C₁₄H₁₂N₂O₅S in P2₁ by r2SCAN+rVV10 → formation energy per atom -0.20 eV/atom